formula; case; functional; remark; result
non-crystalline SiO2 carrying 4.1 OH per nm² of surface; "O atom (in C2H6HfO2; bonded to C and Hf; accepting an H bond from O; one of 2 alike) of the adsorbed product of the step O-H* + O-Hf(OMe)3* → (O)2Hf(OMe)2* + MeOH (earlier: Hf(OMe)4 monomer binds at O-H and loses OMe as MeOH), at a coverage of 0.69/nm²"; r²SCAN ΔSCF on r²SCAN+rVV10 geometries; "its lab check passed, but had no case like this; one small patch, and a learned potential made the glass; the surface is metastable, as it has a lower form; the product may have lower forms"; "core-level O 1s binding energy (from the vacuum level of the adsorbate-free surface, calibrated to one measured line) 537.47 eV; core-level O 1s binding-energy shift (relative to the substrate's own line) -0.73 eV; initial-state part of the O 1s shift (relative to the substrate's own line) -0.44 eV; final-state (screening) part of the O 1s shift (relative to the substrate's own line) -0.29 eV"
TiN(111) with a complete O monolayer at the would-be N positions and 1/3 ML of H bound to O; "surface O atom (bonded to 3 Ti, and to Hf of the adsorbate; 0.1 Å above the adsorbate-free surface's top heavy atom) beside intact adsorbed HfF4, at a coverage of 1.08/nm²"; r²SCAN ΔSCF on r²SCAN+rVV10 geometries; "its lab check passed, but had no case like this; an idealized termination"; core-level O 1s binding energy (from the Fermi level, calibrated to one measured line) 530.87 eV
bare Si(100) in the p(2×2) buckled-dimer reconstruction; "O atom (bonded to C; 4.1 Å above the adsorbate-free surface's top heavy atom) of intact adsorbed W(CO)6, at a coverage of 0.85/nm²"; HSE06 ΔSCF on r²SCAN+rVV10 geometries; "its lab check passed, but had no case like this; at best metastable, as a reacted form is lower; less sure, as electrons probably drifted into a level that the hole pulls down"; core-level O 1s binding energy (from the vacuum level of the adsorbate-free surface, calibrated to one measured line) 538.93 eV
amorphous HfO2 with 6.7 OH per nm²; "surface O atom (bonded to H and Hf, and to Zr of the adsorbate; level with the adsorbate-free surface's top heavy atom; one of 2 alike) beside reacted Zr(NMe2)4 (turned into C8H25N4Zr (with H from the slab, on Hf and O)), coverage 0.84 per nm²"; r²SCAN ΔSCF on r²SCAN+rVV10 geometries; "its lab check passed, but had no case like this; one small patch, and a learned potential made the glass; other products may be lower"; "core-level O 1s binding energy (from the vacuum level of the adsorbate-free surface, calibrated to one measured line) 536.26 eV; core-level O 1s binding-energy shift (relative to the substrate's own line) 1.91 eV; initial-state part of the O 1s shift (relative to the substrate's own line) 0.95 eV; final-state (screening) part of the O 1s shift (relative to the substrate's own line) 0.96 eV"
non-crystalline InGaZnO4 carrying 6.9 OH per nm² of surface; "surface O atom (bonded to 3 Ga; 2.6 Å below the adsorbate-free surface's top heavy atom) beside intact adsorbed AlMe2Cl, at a coverage of 0.86/nm²"; PBEsol ΔSCF on r²SCAN+rVV10 geometries; "its lab check passed, but had no case like this; one small patch, and a learned potential made the glass; the surface is metastable, as it has a lower form; a bond of the surface opens"; "core-level O 1s binding energy (from the vacuum level of the adsorbate-free surface, calibrated to one measured line) 535.10 eV; core-level O 1s binding-energy shift (relative to the substrate's own line) 0.45 eV"
clean α-Al2O3(0001) surface; "surface O atom (bonded to 2 Al, and to Si of the adsorbate; 0.2 Å above the adsorbate-free surface's top heavy atom; one of 3 alike) beside reacted SiH2I2 (split into SiH (on O), H (on Al) and 2 × I (on Al)), at a coverage of 0.73/nm²"; r²SCAN ΔSCF on r²SCAN+rVV10 geometries; "its lab check passed, but had no case like this; other products may be lower"; "core-level O 1s binding energy (from the vacuum level of the adsorbate-free surface, calibrated to one measured line) 536.55 eV; core-level O 1s binding-energy shift (relative to the substrate's own line) 1.21 eV; initial-state part of the O 1s shift (relative to the substrate's own line) 0.91 eV; final-state (screening) part of the O 1s shift (relative to the substrate's own line) 0.30 eV"
(-111)-oriented monoclinic ZrO2 after surface hydroxylation (4.5 × 10¹⁴ OH/cm² in bridging sites); "surface O atom (bonded to H and Zr, and to Zr of the adsorbate; 0.2 Å above the adsorbate-free surface's top heavy atom) beside the adsorbed product of the step (O)2Zr(NMe2)2* + H2O → (O)2Zr(NMe2)(OH)* + HNMe2 (earlier: Zr(NMe2)4 binds at O-H and loses NMe2 as HNMe2, then the grafted group loses NMe2 as HNMe2 to another O-H), at a coverage of 0.75/nm²"; r²SCAN ΔSCF on r²SCAN+rVV10 geometries; "its lab check passed, but had no case like this; the product may have lower forms"; "core-level O 1s binding energy (from the vacuum level of the adsorbate-free surface, calibrated to one measured line) 536.14 eV; core-level O 1s binding-energy shift (relative to the substrate's own line) 1.48 eV; initial-state part of the O 1s shift (relative to the substrate's own line) 0.45 eV; final-state (screening) part of the O 1s shift (relative to the substrate's own line) 1.03 eV"
Ir(111) slab with a p(2×2) array of O adatoms in threefold fcc positions (¼ monolayer); "surface O atom (bonded to 3 Ir, and to Hf of the adsorbate; 0.2 Å above the adsorbate-free surface's top heavy atom) beside intact adsorbed HfCp(NMe2)3, at a coverage of 0.98/nm²"; r²SCAN ΔSCF on r²SCAN+rVV10 geometries; its lab check passed, but had no case like this; core-level O 1s binding energy (from the Fermi level, calibrated to one measured line) 530.12 eV
O(2×2)/Ru(0001) surface with hcp-site O at 1/4 ML coverage; O atom (bonded to Mo) of intact adsorbed MoO2Cl2, at a coverage of 0.99/nm²; r²SCAN ΔSCF on r²SCAN+rVV10 geometries; "its lab check passed, but had no case like this; at best metastable, as a reacted form is lower"; core-level O 1s binding energy (from the Fermi level, calibrated to one measured line) 529.63 eV
pristine GaAs(110); "O atom (in ClMoO2; bonded to Mo, and to Ga of the surface; one of 2 alike) of the adsorbed product of the step MoO2Cl2 → MoO2Cl* + Cl*, at a coverage of 0.74/nm²"; HSE06 ΔSCF on r²SCAN+rVV10 geometries; "its lab check passed, but had no case like this; the product may have lower forms; less sure, as electrons probably drifted into a level that the hole pulls down"; core-level O 1s binding energy (from the vacuum level of the adsorbate-free surface, calibrated to one measured line) 536.13 eV
hydroxylated anatase TiO2 (001) facet with 4.7 singly coordinated OH groups per nm²; "surface O atom (bonded to 2 Ti; 0.9 Å below the surface's top heavy atom; one of 6 alike)"; HSE06 ΔSCF on r²SCAN+rVV10 geometries; the real surface's full reconstruction is left out; "core-level O 1s binding energy (from the vacuum level, calibrated to one measured line) 535.78 eV; core-level O 1s binding-energy shift (relative to the substrate's own line) 0.02 eV"
pristine InP(110); "O atom (bonded to H and C; donating an H bond to O) of intact adsorbed acetylacetone (enol), at a coverage of 0.68/nm²"; PBEsol ΔSCF on r²SCAN+rVV10 geometries; "its lab check passed, but had no case like this; less sure, as electrons probably drifted into a level that the hole pulls down"; core-level O 1s binding energy (from the vacuum level of the adsorbate-free surface, calibrated to one measured line) 538.44 eV
orthorhombic Hf0.5Zr0.5O2 between W(001) electrodes; mean line of the regular O atoms 3 to 5.5 Å from the metal in the orthorhombic Hf0.5Zr0.5O2 in a stack; r²SCAN ΔSCF; "one small model of the interface; the oxide's binding energies are probably too high"; core-level O 1s binding energy (from the Fermi level, calibrated to one measured line) 531.12 eV
Mo(110)-(2×1)-O (θ = 1/2, 3-fold hollow sites); "surface O atom (bonded to 3 Mo, and to Zr of the adsorbate; 0.1 Å above the adsorbate-free surface's top heavy atom; one of 2 alike) beside intact adsorbed ZrCp(NMe2)3, at a coverage of 0.89/nm²"; r²SCAN ΔSCF on r²SCAN+rVV10 geometries; "its lab check passed, but had no case like this; at best metastable, as a reacted form is lower"; core-level O 1s binding energy (from the Fermi level, calibrated to one measured line) 530.62 eV
hydroxylated wurtzite ZnO(0001), with 5.6 bridging OH per nm²; "surface O atom (bonded to 2 H and Zn; donating an H bond to Cl, donating an H bond to O; 0.7 Å above the adsorbate-free surface's top heavy atom) beside reacted SiCl4 (split into Cl3Si (on O) and Cl (on Zn)), coverage 0.92 per nm²"; r²SCAN ΔSCF on r²SCAN+rVV10 geometries; "its lab check passed, but had no case like this; the slab has an unscreened polarization field; the slab's own field lowers the top's lines by roughly 0.2 eV against the substrate's; other products may be lower"; "core-level O 1s binding energy (from the vacuum level of the adsorbate-free surface, calibrated to one measured line) 536.36 eV; core-level O 1s binding-energy shift (relative to the substrate's own line) 3.09 eV; initial-state part of the O 1s shift (relative to the substrate's own line) 1.25 eV"